Computed values

nickel platinum aluminum silicide Ni2Pt2Al3Si5 in Fmm2, #42; OFR2 (remark: doubtful: it includes the strain energy of another functional's geometry); energy relative to the composition-weighted average of NiPtAl4 and NiPtSi4 in their P4/mmm forms -107.3 meV per atom